Simulation summary

With harmonic transition-state theory on rev-vdW-DF2, we obtain for *CHCCHCHCHCHO + *O → *CHCCHCCHCHO + *OH on Ru(0001) (remark: this method missed its lab check on barriers) a log₁₀(k1/s⁻¹), forward step, per site with θ = 1 for each adsorbed reactant, T = 200 °C of -1.7, a log₁₀(k1/s⁻¹), forward step, per site with θ = 1 for each adsorbed reactant, T = 300 °C of 1.0, a log₁₀(k1/s⁻¹), forward step, per site with θ = 1 for each adsorbed reactant, T = 400 °C of 2.8 and a log10 of the reverse rate constant in s⁻¹ at 300 °C, per site at unit coverages of 3.6.
Calculations on *HCOOH + *Cl → *HCOO + *HCl on Mo(321) with harmonic transition-state theory on rev-vdW-DF2 (remark: this method missed its lab check on barriers) yield a log₁₀(k1/s⁻¹), forward step, per site with θ = 1 for each adsorbed reactant, T = 200 °C of -1.6, a log₁₀(k1/s⁻¹), forward step, per site with θ = 1 for each adsorbed reactant, T = 300 °C of 1.0, a log₁₀(k1/s⁻¹), forward step, per site with θ = 1 for each adsorbed reactant, T = 400 °C of 2.8 and a log10 of the reverse rate constant in s⁻¹ at 300 °C, per site at unit coverages of 11.2.